Computed values

B migration by the interstitial mechanism in InGaZnO4 in P2/m (with its cations ordered, path: the lowest for long-range travel along one line, charge +3) was studied in hybrid DFT (HSE06) (remark: a rival form or path lies close; not checked against measurements), where its activation volume for migration (positive when the barrier increases with pressure) equals 2.8 Å³, its dE_m/dε for in-plane biaxial strain, (001) plane (ε > 0 in tension) equals -23 meV/% and its dE_m/dε (uniaxial stress ∥ [100], tensile ε > 0) equals -32 meV/%.
Trimethylindium adsorbed on a full inhibitor layer of (dimethylamino)trimethylsilane (bound by SiMe3(NMe2) + H* → SiC3H9* + C2H7N; 2.8 per nm²), less one molecule per cell, on amorphous SiO2 film surface with an areal OH density of 4.1/nm² (supercell area 1.45 nm², p_gas = 10 Pa) was studied in transition-state theory on HSE06-D3(BJ)//r2SCAN+rVV10 (remark: not checked against measurements; one patch of a glass that a learned potential made; the slab has a lower form; with estimated vibrations), where its log10(equilibrium coverage) of the molecularly adsorbed species at 250 °C, as a fraction of sites and with reactions neglected equals -8.3.
the reaction Ru(EtCp)(dmpd)* + H* → Ru(EtCp)* + Hdmpd* on Ru(0001) (Hdmpd: 2,4-dimethyl-1,3-pentadiene, dmpd: 2,4-dimethylpentadienyl) was studied in harmonic transition-state theory on RPBE//rev-vdW-DF2 (remark: an adsorbed state has a lower form, perhaps behind a barrier; the path may rise further; only an estimate, as no saddle converged), where its base-10 logarithm of the per-site forward rate constant in s⁻¹ at 200 °C and unit coverages equals -2.8, its base-10 logarithm of the per-site forward rate constant in s⁻¹ at 300 °C and unit coverages equals -0.3 and its base-10 logarithm of the per-site forward rate constant in s⁻¹ at 400 °C and unit coverages equals 1.6.
A Te-for-O substitution in baddeleyite-type hafnium oxide (O site type: 4 × Hf at mean 2.20 Å, spin polarization 0 μB at q = +6 and 1 μB at q = +5) was studied in DD-r2SCAN (remark: it has rearranged away from the named sites; one charge is never the lowest (negative U); an unsure charge correction; one vibration describes it poorly; such barriers missed their lab check, and real ones can be far lower), where its electron capture barrier from Marcus theory (initial charge state +6) equals 1.03 eV.
Within optB88-vdW//rev-vdW-DF2, the reaction Mo(N(CH3)2)4(g) + 3 Zn(C2H5)2(g) → Mo(s) + 3 Zn(g) + HN(CH3)2(g) + 15/2 C2H4(g) + 3 HCN(g) + 7 H2(g) (remark: this method missed its lab check, putting depositions too far uphill) is found to have a reaction energy (electronic) of 11.74 eV, a reaction free energy at 200 °C with each gas at 1 bar of -1.37 eV, a reaction free energy at 300 °C with each gas at 1 bar of -3.69 eV and a reaction free energy at 400 °C with each gas at 1 bar of -6.01 eV.
Within RPBE on rescaled r2SCAN geometries, a free-standing 0.4 nm thick (110) film of rhodium (Rh) in Fm-3m (3 monolayers) (remark: not checked against measurements) is found to have an energy per atom relative to the bulk crystal at 0 K of 0.908 eV/atom and an excess energy per unit nominal surface area at 0 K of 2.08 J/m^2.
Within optB88-vdW//r2SCAN+rVV10, MoO2Br2 adsorbed on a full inhibitor layer of acetylacetone (enol) (bound by Hacac + NH2* → C5H7O2* + NH3; 3.4 per nm²) on amorphous Si3N4 with 4.3 NH2 and 4.3 NH per 100 Å² of surface (surface cell area 1.16 nm²) (remark: not checked against measurements; one patch of a glass that a learned potential made; the slab has a lower form) is found to have a molecular adsorption energy, E(surface + molecule) − E(surface) − E(molecule) of -0.99 eV.
clean p(2×2) Si(100) with tilted (buckled) surface dimers and adsorbed CF3COOH (undissociated, 0.85 molecules/nm²) was studied in r2SCAN+rVV10 (remark: at best metastable, as a reacted form is lower in r2SCAN+rVV10), where its net Bader charge of the adsorbate equals -1.50 e and its vacuum level shift ΔE_vac due to adsorption equals 0.10 eV.
Within HSE06 on r2SCAN+rVV10 geometries, polar o-HfO2 with 25% of the cations replaced by Ce (zero stress, single Hf24Ce8O64 SQS cell, homogeneous polarization switching with polar and spacer layers interchanged) is found to have a calculated band gap E_g (at the transition state) of 3.91 eV.
the reaction SiO* → O* + Si* on Ir(111) was studied in r2SCAN+rVV10//rev-vdW-DF2 (remark: the same calculation in rev-vdW-DF2 missed its lab check), where its activation energy from the adsorbed reactant equals 1.47 eV and its E_a,app (from the gas-phase reactant) equals -2.02 eV.
an m-Hf0.5Zr0.5O2 (001) slab in vacuum (P21/c, 6 cation layers) (interleaved Hf and Zr planes, top and bottom surfaces each with 2 H2O adsorbed per 27 Å² cell) was studied in one-shot HSE06 on r2SCAN+rVV10 orbitals and geometries (remark: not checked against measurements; sensitive to the arrangement of H; the k-mesh can miss a band edge), where its higher of the two faces' vacuum levels minus the valence band edge energy equals 7.26 eV, its surface ionization potential on the side where the vacuum level lies lower equals 7.01 eV, its electron affinity (E_vac − E_C), higher-E_vac face equals 1.70 eV, its electron affinity (E_vac − E_C), lower-E_vac surface equals 1.45 eV and its calculated band gap E_g (counting any surface states) equals 5.56 eV.
The reaction O-[C5H13O2Si]* + MoO2Cl2 → O-MoO2Cl* + [C5H13O2Si]Cl* at a full inhibitor layer of trimethoxy(propyl)silane (bound by Si(nPr)(OMe)3 + H* → SiC5H13O2* + CH4O; 2.3 per nm²), less one molecule per cell, on hydroxylated monoclinic ZrO2(-111) facet bearing 4.5 bridging OH groups per square nanometer (supercell area 1.33 nm², p_gas = 10 Pa) was studied in transition-state theory on ωB97M-V//r2SCAN+rVV10 (remark: not checked against measurements; with estimated vibrations), where its log10 of the first-order rate constant for reaction of the adsorbed species, in s⁻¹, at 400 °C equals -4.2.
An ordered monolayer of the phosphonic acid C7H9O3P (R-PO(OH)2 → RPO3H* + H*, R = benzyl, H* on a surface anion) on bare wurtzite ZnO(10-10) (coverage 3.98 molecules nm⁻², 2 per surface cell) was studied in r2SCAN+rVV10 on rev-vdW-DF2 geometries (remark: not checked against measurements; protons moved, so the layer isn't quite the equation's product), where its energy of reaction per attached molecule starting from the unfunctionalised substrate and the gas (negative if downhill) equals -3.57 eV.
Within HSE06 + Boltzmann transport with a constant mean free path, PtYGe in Pnma (at the r2SCAN equilibrium geometry, lattice constants ordered b < a < c) (remark: the same calculation in r2SCAN missed its lab check; a component's sign depends on the scattering that is assumed; so anisotropic that a polycrystal's value can lie far from the mean) is found to have an ordinary R_H at 295 K (H ∥ a, low-field limit, negative if electron-like) of 3.77 ×10⁻¹⁰ m³/C, an ordinary R_H (B ∥ b, B → 0, 295 K) of 0.703 ×10⁻¹⁰ m³/C, an initial slope dρ_H/dB of the ordinary Hall resistivity at 295 K for B ∥ c (negative if electron-like) of 2.83 ×10⁻¹⁰ m³/C and an ordinary ⟨R_H⟩ (295 K, B → 0, orientation average) of 2.44 ×10⁻¹⁰ m³/C.
Within r2SCAN+rVV10, the reaction O(surface) + F2(g) → 2 F(surface) + 1/2 O2(g) on fluorinated bixbyite In2O3(111), with 3.4 bridging F per nm², after replacing 3.4 O per nm² by 2 F each (1.78 nm² cell) (remark: not checked against measurements; a rebuilt layer, which a real surface needn't reach) is found to have a cumulative average reaction energy up to this coverage, starting from zero of -4.65 eV.
Within DD-r2SCAN, a vacancy on the O sublattice in θ-alumina in C2/m (minimum-energy configuration at every charge state) (remark: not checked against measurements) is found to have a relaxation volume in charge state +2 with the Fermi level at the valence band maximum of 1.7 Å³, a relaxation volume of the defect with charge +2, electron chemical potential at the CBM of 16.2 Å³, a biaxial strain coefficient of the formation energy ((001) plane, tensile strain positive) in charge state +2, Fermi energy at the valence-band maximum of 69 meV/% and a linear coefficient of E_f(ε) for uniaxial stress in the [100] direction, ε > 0 in tension, charge state +2, ε_F at the VBM of 44 meV/%.
Within optB88-vdW//rev-vdW-DF2, the elementary step WO(OH)Cl2* + * → WOCl2* + OH* on tetragonal WSi2(112) with Si termination (remark: this method puts whole depositions too far uphill; the surface itself rearranges) is found to have a ΔE_rxn (species adsorbed separately) of -0.56 eV.
(Mg, Zr)-codoped w-AlN with Mg on 16.7% and Zr on 16.7% of cation sites ((0001) film, -1% epitaxial strain, one Al32Mg8Zr8N48 SQS supercell, single-domain state) was studied in DFT-PBEsol (remark: the same calculation in r2SCAN+rVV10 missed its lab check), where its clamped-film piezoelectric coefficient d33,f along the film normal equals 9.27 pm/V.